amorphous In-Ga-Zn-O (In:Ga:Zn = 3:1:1), In atom (with a share of the trapped electrons; neighbours O at 2.16, 2.17, 2.28 and 2.33 Å; nearest metal In at 2.86 Å; 1.6 Å from the defect) at an O vacancy with one H 2.8 Å away (charge -1; as H on metal; the missing O was bonded to 3 In; the metals nearest to the vacant site are In at 1.6 Å, In at 1.8 Å, In at 2.3 Å, In at 3.2 Å and Ga at 3.6 Å) / LAK ΔSCF on r²SCAN geometries (remark: not checked against measurements; a learned potential made the glass; it may ionize in a larger cell; metals trap two of the electrons, and in HSE06 such forms are almost never as stable as charge +1; without the cell's charged background, about 0.2 eV higher per unit of positive charge) / ΔE_B(In 3d) with respect to the pristine-film In average: -0.20 eV
amorphous In-Ga-Zn-O (In:Ga:Zn = 1:2:1), metal with a share of the trapped electrons at an O vacancy holding one H (charge -1; with two electrons trapped on metals) / HSE06 ΔSCF on r²SCAN geometries (remark: not checked against measurements; a learned potential made the glass; without the cell's charged background, about 0.2 eV higher per unit of positive charge; some sites may ionize in a larger cell; some sites aren't minima in HSE06; some sites include a lasting rearrangement of the glass; most sites are probably less stable than at charge +1) / site-averaged In 3d CLS in 3-fold oxygen coordination (3 sites, site BE minus mean In BE in the defect-free film): -0.75 eV / site-averaged In 3d CLS in 4-fold oxygen coordination (13 sites, site BE minus mean In BE in the defect-free film): -0.52 eV / site-averaged In 3d CLS in 5-fold oxygen coordination (3 sites, site BE minus mean In BE in the defect-free film): -0.68 eV
a-HfO2/a-In2O3 stack, In atom (bonded to 5 O at 2.07 to 2.46 Å and 1 S at 2.68 Å; bonded to the added S; 0.9 Å into the amorphous HfO2 from the interface) at an O vacancy with added S (charge +6; 2.2 Å into the amorphous HfO2 from the interface) in a stack / PBEsol ΔSCF on HSE06 geometries (remark: atoms' shifts narrowly missed their lab check; one small model of the interface; includes a wider rearrangement of the stack) / XPS binding-energy shift of In 3d from the same atom's defect-free value: 0.95 eV / initial-state contribution to the In 3d core-level shift relative to the same atom without the defect: 1.04 eV / final-state (screening) contribution to the In 3d binding energy shift relative to the same atom in the defect-free structure: -0.09 eV
amorphous In-Zn oxide (In:Zn = 2:1), In atom (with a share of the trapped electrons; neighbours O at 2.12, 2.13, 2.22 and 2.25 Å; nearest metal In at 2.85 Å; 1.96 Å from the defect) at an O vacancy (charge 0; the missing O was bonded to 3 In and 1 Zn; nearest metals In at 2.0 Å, In at 2.1 Å, In at 2.5 Å, Zn at 2.8 Å and In at 3.0 Å) / r²SCAN ΔSCF (remark: not checked against measurements; a learned potential made the glass; it may ionize in a larger cell) / ΔE_B(In 3d) with respect to the pristine-film In average: -0.20 eV
amorphous SiO2 on amorphous InGaZnO4, In atom (bonded to 4 O at 2.00 to 2.47 Å and 1 N at 2.15 Å; bonded to the added N; 0.1 Å into the amorphous SiO2 from the interface) at an O vacancy with added N (charge 0; spin moment 1 μB; 1.3 Å into the amorphous InGaZnO4 from the interface) in a stack / r²SCAN ΔSCF on HSE06 geometries (remark: atoms' shifts narrowly missed their lab check; one small model of the interface; the mean of any spin-split line) / XPS binding-energy shift of In 3d from the same atom's defect-free value: -0.10 eV
amorphous In-Ga-Zn-O (In:Ga:Zn = 2:1:2), In atom (with a share of the trapped electrons; neighbours O at 2.14, 2.20 and 2.27 Å; nearest metal In at 2.84 Å; 3.62 Å from the defect) at interstitial H (charge -1; as a hydroxyl; nearest metals Zn at 2.5 Å, In at 2.7 Å, In at 2.8 Å, In at 3.0 Å and Zn at 3.1 Å) / LAK ΔSCF on r²SCAN geometries (remark: not checked against measurements; a learned potential made the glass; metals trap two of the electrons, and in HSE06 such forms are almost never as stable as charge +1; includes a lasting rearrangement of the glass; without the cell's charged background, about 0.2 eV higher per unit of positive charge) / ΔE_B(In 3d) with respect to the pristine-film In average: -0.07 eV
amorphous ternary oxide containing indium and gallium in a mole ratio of 3 to 1, In atom (neighbours O at 2.07, 2.11, 2.14 and 2.34 Å; H at 1.73 Å; nearest metal In at 3.45 Å; 1.73 Å from the defect) at interstitial H (charge -1; as H on metal; nearest metals In at 1.7 Å, In at 2.0 Å, In at 3.0 Å, In at 3.3 Å and In at 3.4 Å) / HSE06 ΔSCF on r²SCAN geometries (remark: not checked against measurements; a learned potential made the glass; usually not the lowest form at this charge; without the cell's charged background, about 0.2 eV higher per unit of positive charge) / ΔE_B(In 3d) with respect to the pristine-film In average: -0.20 eV
amorphous In-Ga-Zn oxide (In:Ga:Zn = 2:1:3), In atom (neighbours O at 2.14, 2.18, 2.18, 2.19 and 2.25 Å; H at 1.95 Å; nearest metal Zn at 3.06 Å; 1.95 Å from the defect) at an O vacancy holding one H (charge +1; as H on metal; the missing O was bonded to 3 In and 1 Zn; nearest metals In at 2.0 Å, In at 2.1 Å, Zn at 2.5 Å, In at 2.6 Å and Zn at 3.2 Å) / LAK ΔSCF on r²SCAN geometries (remark: not checked against measurements; a learned potential made the glass; without the cell's charged background, about 0.2 eV higher per unit of positive charge) / ΔE_B(In 3d) with respect to the pristine-film In average: 0.10 eV
amorphous In-Ga-Zn-O (In:Ga:Zn = 3:2:1), In atom (with a share of the trapped electrons; neighbours O at 2.15, 2.25, 2.37 and 2.55 Å; nearest metal In at 3.16 Å; 2.63 Å from the defect) at interstitial H (charge -1; as a hydroxyl; nearest metals In at 2.6 Å, Ga at 2.6 Å, In at 2.6 Å, In at 2.6 Å and Ga at 2.9 Å) / HSE06 ΔSCF on r²SCAN geometries (remark: not checked against measurements; a learned potential made the glass; it may ionize in a larger cell; metals trap two of the electrons, and in HSE06 such forms are almost never as stable as charge +1; without the cell's charged background, about 0.2 eV higher per unit of positive charge) / ΔE_B(In 3d) with respect to the pristine-film In average: -0.83 eV
amorphous ternary oxide containing indium and zinc in a mole ratio of 1 to 3, In atom (with a share of the trapped electrons; neighbours O at 2.09, 2.13, 2.16 and 2.63 Å; nearest metal Zn at 2.65 Å; 3.57 Å from the defect) at interstitial H (charge -1; as a hydroxyl; nearest metals Zn at 2.3 Å, Zn at 2.4 Å, Zn at 2.5 Å, Zn at 2.5 Å and Zn at 2.5 Å) / HSE06 ΔSCF on r²SCAN geometries (remark: not checked against measurements; a learned potential made the glass; it may ionize in a larger cell; metals trap two of the electrons, and in HSE06 such forms are almost never as stable as charge +1; without the cell's charged background, about 0.2 eV higher per unit of positive charge) / ΔE_B(In 3d) with respect to the pristine-film In average: -1.14 eV
amorphous In-Zn oxide (In:Zn = 1:2), In atom (with a share of the trapped electrons; neighbours O at 2.06, 2.09 and 2.31 Å; nearest metal Zn at 2.56 Å; 3.11 Å from the defect) at interstitial H (charge -1; as a hydroxyl; nearest metals Zn at 2.5 Å, Zn at 2.7 Å, In at 2.8 Å, Zn at 2.8 Å and In at 3.1 Å) / r²SCAN ΔSCF (remark: not checked against measurements; a learned potential made the glass; it may ionize in a larger cell; metals trap two of the electrons, and in HSE06 such forms are almost never as stable as charge +1; includes a lasting rearrangement of the glass; without the cell's charged background, about 0.2 eV higher per unit of positive charge) / ΔE_B(In 3d) with respect to the pristine-film In average: -0.89 eV
amorphous In-Ga-Zn-O (In:Ga:Zn = 1:1:4), In atom (neighbours O at 2.07, 2.11, 2.12, 2.16 and 2.19 Å; nearest metal Zn at 3.05 Å), non-defective cell, melt-quench realization 5 / r²SCAN ΔSCF (remark: not checked against measurements; a learned potential made the glass) / ΔE_B(In 3d) with respect to the pristine-film In average: -0.14 eV
amorphous In-Ga-Zn-O (In:Ga:Zn = 4:2:3), metal atom (of those within 4 Å) whose 1s level changes most at an O vacancy (charge +2) / r²SCAN ΔSCF (remark: not checked against measurements; a learned potential made the glass; without the cell's charged background, about 0.2 eV higher per unit of positive charge; some sites include a lasting rearrangement of the glass) / In 3d core-level shift (CLS) averaged over 11 In sites and referenced to the mean In binding energy in the defect-free film: 0.49 eV / lower end of the range of In 3d binding-energy shifts ΔE_b at 11 In sites (zero at the In mean of the film without defects): -0.07 eV / In 3d binding energy minus its mean over In atoms in the defect-free film, highest of 11 sites where the atom in question is In: 0.69 eV / site-averaged In 3d CLS in 4-fold oxygen coordination (4 sites, site BE minus mean In BE in the defect-free film): 0.63 eV / site-averaged In 3d CLS in 5-fold oxygen coordination (7 sites, site BE minus mean In BE in the defect-free film): 0.40 eV
amorphous In-Ga-Zn-O (In:Ga:Zn = 4:1:1), In atom (with a share of the trapped electrons; neighbours O at 2.06, 2.15 and 2.15 Å; nearest metal In at 2.74 Å; 4.9 Å from the defect) at interstitial H (charge -1; as a hydroxyl; nearest metals Zn at 2.5 Å, In at 2.5 Å, In at 2.7 Å, In at 2.8 Å and In at 3.0 Å) / LAK ΔSCF on r²SCAN geometries (remark: not checked against measurements; a learned potential made the glass; metals trap two of the electrons, and in HSE06 such forms are almost never as stable as charge +1; includes a lasting rearrangement of the glass; without the cell's charged background, about 0.2 eV higher per unit of positive charge) / ΔE_B(In 3d) with respect to the pristine-film In average: -0.06 eV
amorphous ternary oxide containing indium and gallium in a mole ratio of 1 to 2, In atom (with a share of the trapped electrons; neighbours O at 2.12, 2.14 and 2.16 Å; nearest metal Ga at 2.74 Å; 1.78 Å from the defect) at an O vacancy (charge 0; the missing O was bonded to 2 In and 1 Ga; nearest metals In at 1.8 Å, Ga at 1.8 Å, In at 2.5 Å, Ga at 3.6 Å and Ga at 3.6 Å) / r²SCAN ΔSCF (remark: not checked against measurements; a learned potential made the glass) / ΔE_B(In 3d) with respect to the pristine-film In average: 0.03 eV
amorphous In-Ga-Zn-O (In:Ga:Zn = 2:3:1), In atom (neighbours O at 2.03, 2.09 and 2.10 Å; H at 1.72 Å; nearest metal In at 3.16 Å; 1.72 Å from the defect) at an O vacancy holding two H (charge 0; as two H on metals; the missing O was bonded to 2 In and 1 Ga; nearest metals Ga at 1.8 Å, In at 2.1 Å, In at 2.5 Å, Ga at 3.0 Å and Zn at 3.0 Å) / HSE06 ΔSCF on r²SCAN geometries (remark: not checked against measurements; a learned potential made the glass) / ΔE_B(In 3d) with respect to the pristine-film In average: 0.22 eV
a-In2O3, In atom (neighbours O at 2.05, 2.06, 2.19 and 2.48 Å; H at 1.82 Å; nearest metal In at 3.14 Å; 1.82 Å from the defect) at an O vacancy holding two H (charge +2; as one H on metal and a hydroxyl; the missing O was bonded to 4 In; nearest metals In at 2.0 Å, In at 2.3 Å, In at 2.4 Å, In at 2.9 Å and In at 4.0 Å) / HSE06 ΔSCF on r²SCAN geometries (remark: not checked against measurements; a learned potential made the glass; without the cell's charged background, about 0.2 eV higher per unit of positive charge) / ΔE_B(In 3d) with respect to the pristine-film In average: 0.71 eV
amorphous ternary oxide containing indium and gallium in a mole ratio of 1 to 1, In atom (with a share of the trapped electrons; neighbours O at 2.11, 2.13 and 2.18 Å; nearest metal Ga at 2.75 Å; 1.49 Å from the defect) at an O vacancy (charge 0; the missing O was bonded to 1 In and 2 Ga; nearest metals In at 1.5 Å, Ga at 1.8 Å, Ga at 2.5 Å, Ga at 3.0 Å and Ga at 3.6 Å) / LAK ΔSCF on r²SCAN geometries (remark: not checked against measurements; a learned potential made the glass) / ΔE_B(In 3d) with respect to the pristine-film In average: -0.11 eV
amorphous In-Ga-Zn-O (In:Ga:Zn = 5:1:3), In atom (with a share of the trapped electrons; neighbours O at 2.08, 2.10, 2.13 and 2.30 Å; nearest metal In at 2.94 Å; 3.59 Å from the defect) at interstitial H (charge -1; as a hydroxyl; nearest metals Zn at 2.3 Å, Zn at 2.4 Å, In at 2.5 Å, Zn at 2.7 Å and Ga at 2.8 Å) / LAK ΔSCF on r²SCAN geometries (remark: not checked against measurements; a learned potential made the glass; the structure isn't a minimum in HSE06; it may ionize in a larger cell; metals trap two of the electrons, and in HSE06 such forms are almost never as stable as charge +1; includes a lasting rearrangement of the glass; without the cell's charged background, about 0.2 eV higher per unit of positive charge) / ΔE_B(In 3d) with respect to the pristine-film In average: -0.92 eV
amorphous In-Ga-Zn-O (In:Ga:Zn = 5:1:6), In atom (with a share of the trapped electrons; neighbours O at 2.06, 2.13, 2.25 and 2.27 Å; nearest metal Zn at 3.18 Å; 1.96 Å from the defect) at an O vacancy with one H 3.2 Å away (charge -1; as H on metal; the missing O was bonded to 1 In, 1 Ga and 1 Zn; the metals nearest to the vacant site are In at 1.7 Å, In at 2.0 Å, In at 2.3 Å, Zn at 2.3 Å and Zn at 3.7 Å) / LAK ΔSCF on r²SCAN geometries (remark: not checked against measurements; a learned potential made the glass; the structure isn't a minimum in HSE06; metals trap two of the electrons, and in HSE06 such forms are almost never as stable as charge +1; without the cell's charged background, about 0.2 eV higher per unit of positive charge) / ΔE_B(In 3d) with respect to the pristine-film In average: -0.40 eV
amorphous ternary oxide containing indium and zinc in a mole ratio of 5 to 1, In atom (with a share of the trapped electrons; neighbours O at 2.10, 2.13 and 2.21 Å; nearest metal Zn at 3.01 Å; 2.43 Å from the defect) at interstitial H (charge -1; as a hydroxyl; nearest metals In at 2.4 Å, In at 2.7 Å, In at 2.8 Å, In at 2.8 Å and Zn at 3.2 Å) / HSE06 ΔSCF on r²SCAN geometries (remark: not checked against measurements; a learned potential made the glass; it may ionize in a larger cell; metals trap two of the electrons, and in HSE06 such forms are almost never as stable as charge +1; includes a lasting rearrangement of the glass; without the cell's charged background, about 0.2 eV higher per unit of positive charge) / ΔE_B(In 3d) with respect to the pristine-film In average: -0.26 eV
amorphous In-Ga-Zn-O (In:Ga:Zn = 1:4:1), nearest metal to an H on metal at interstitial H (charge -1) / HSE06 ΔSCF on r²SCAN geometries (remark: not checked against measurements; a learned potential made the glass; without the cell's charged background, about 0.2 eV higher per unit of positive charge; some sites include a lasting rearrangement of the glass; most sites probably have a lower form) / In 3d core-level shift (CLS) averaged over 6 In sites and referenced to the mean In binding energy in the defect-free film: -0.19 eV / lower end of the range of In 3d binding-energy shifts ΔE_b at 6 In sites (zero at the In mean of the film without defects): -0.52 eV / In 3d binding energy minus its mean over In atoms in the defect-free film, highest of 6 sites where the atom in question is In: 0.17 eV / In 3d XPS binding energy shift from the indium average of the defect-free film, mean of the 3 sites coordinated to 4 O and 1 H: -0.22 eV / In 3d XPS binding energy shift from the indium average of the defect-free film, mean of the 3 sites coordinated to 5 O and 1 H: -0.15 eV / Zn 2p core-level shift (CLS) averaged over 5 Zn sites and referenced to the mean Zn binding energy in the defect-free film: 0.00 eV
diamond-cubic Ge (space group Fd-3m), C on Ge's site next to In on Ge's site, at the measured lattice, charge -1, atom: In with 1 C at 2.27 Å and 3 Ge at 2.60 to 2.61 Å, part of the defect / PBEsol ΔSCF on r²SCAN geometries (remark: such values missed their lab check, which had only other elements; one k-point can split like atoms by about 0.3 eV) / ΔE_B(In 3d) relative to In_Ge (q = -1): 0.22 eV
zinc-blende indium monophosphide (space group F-43m, no. 216), indium antisite on the phosphorus site, charge -2, atom: In with 4 In at 2.61 to 2.62 Å, part of the defect / PBEsol ΔSCF on r²SCAN geometries (remark: such values missed their lab check, which had only other elements; one k-point can split like atoms by about 0.3 eV) / In 3d binding energy shift with respect to the pristine bulk: -1.86 eV
amorphous In-Ga-Zn-O (In:Ga:Zn = 10:1:1), In atom (neighbours O at 2.08, 2.09 and 2.16 Å; H at 1.73 Å; nearest metal In at 3.35 Å; 1.73 Å from the defect) at an O vacancy holding one H (charge +1; as H on metal; the missing O was bonded to 4 In; nearest metals In at 2.0 Å, In at 2.5 Å, In at 2.6 Å, In at 3.4 Å and In at 4.2 Å) / HSE06 ΔSCF on r²SCAN geometries (remark: not checked against measurements; a learned potential made the glass; without the cell's charged background, about 0.2 eV higher per unit of positive charge) / ΔE_B(In 3d) with respect to the pristine-film In average: 0.44 eV
InGaZnO4 (amorphous, quench rate = 3 K/ps), In atom (neighbours O at 2.02, 2.02, 2.07 and 2.16 Å; nearest metal Ga at 2.99 Å; 2.36 Å from the defect) at an O vacancy (charge +2; the missing O was bonded to 2 In, 1 Ga and 1 Zn; nearest metals Zn at 2.3 Å, Ga at 2.3 Å, In at 2.4 Å, In at 2.4 Å and Zn at 3.7 Å) / r²SCAN ΔSCF (remark: not checked against measurements; a learned potential made the glass; without the cell's charged background, about 0.2 eV higher per unit of positive charge) / ΔE_B(In 3d) with respect to the pristine-film In average: 0.27 eV
amorphous In-Ga-Zn-O (In:Ga:Zn = 3:1:2), In atom (with a share of the trapped electrons; neighbours O at 2.20, 2.26, 2.28, 2.40 and 2.59 Å; nearest metal In at 2.90 Å; 2.02 Å from the defect) at an O vacancy (charge 0; the missing O was bonded to 4 In; nearest metals In at 2.0 Å, In at 2.1 Å, In at 2.2 Å, In at 2.6 Å and Ga at 3.5 Å) / LAK ΔSCF on r²SCAN geometries (remark: not checked against measurements; a learned potential made the glass; includes a lasting rearrangement of the glass) / ΔE_B(In 3d) with respect to the pristine-film In average: -0.16 eV
CuAu-type InGaAs2, beryllium-for-gallium substitution, In and Ga in alternate (001) planes (the real alloy is mostly random), charge -1, atom: In with 4 As at 2.61 to 2.64 Å, 4.1 Å from the defect / HSE06 ΔSCF on r²SCAN geometries (remark: such values missed their lab check, which had only other elements; one k-point can split like atoms by about 0.3 eV) / In 3d binding energy shift with respect to the pristine bulk: -0.25 eV
amorphous ternary oxide containing indium and gallium in a mole ratio of 2 to 1, In atom (with a share of the trapped electrons; neighbours O at 2.09, 2.14, 2.22 and 2.40 Å; nearest metal In at 2.76 Å; 2.55 Å from the defect) at interstitial H (charge -1; as a hydroxyl; nearest metals Ga at 2.5 Å, In at 2.5 Å, In at 2.9 Å, In at 2.9 Å and Ga at 2.9 Å) / LAK ΔSCF on r²SCAN geometries (remark: not checked against measurements; a learned potential made the glass; metals trap two of the electrons, and in HSE06 such forms are almost never as stable as charge +1; includes a lasting rearrangement of the glass; without the cell's charged background, about 0.2 eV higher per unit of positive charge) / ΔE_B(In 3d) with respect to the pristine-film In average: -0.10 eV
amorphous ternary oxide containing indium and zinc in a mole ratio of 1 to 1, In atom (neighbours O at 2.06, 2.09, 2.16, 2.17 and 2.31 Å; nearest metal Zn at 3.04 Å), non-defective cell, melt-quench realization 5 / HSE06 ΔSCF on r²SCAN geometries (remark: not checked against measurements; a learned potential made the glass) / ΔE_B(In 3d) with respect to the pristine-film In average: -0.11 eV
a-Al2O3/a-InGaZnO4 stack, In atom (bonded to 6 O at 2.08 to 2.41 Å; 2.8 Å from the defect's centre; 0.7 Å into the amorphous InGaZnO4 from the interface) at an O vacancy with added N (charge +5; 1.9 Å into the amorphous InGaZnO4 from the interface) in a stack / HSE06 ΔSCF (remark: atoms' shifts narrowly missed their lab check; one small model of the interface; includes a wider rearrangement of the stack; an unsure alignment; atoms move off their sites; the passivant doesn't stay bonded at the defect) / XPS binding-energy shift of In 3d from the same atom's defect-free value: 1.30 eV
amorphous In-Ga-Zn-O (In:Ga:Zn = 2:1:1), In atom (neighbours O at 2.14, 2.16, 2.16, 2.18 and 2.20 Å; H at 1.92 Å; nearest metal Zn at 2.86 Å; 1.92 Å from the defect) at an O vacancy holding one H (charge +1; as H on metal; the missing O was bonded to 3 In and 1 Zn; nearest metals In at 2.0 Å, Zn at 2.0 Å, In at 2.3 Å, In at 2.4 Å and Ga at 3.2 Å) / HSE06 ΔSCF on r²SCAN geometries (remark: not checked against measurements; a learned potential made the glass; without the cell's charged background, about 0.2 eV higher per unit of positive charge) / ΔE_B(In 3d) with respect to the pristine-film In average: -0.27 eV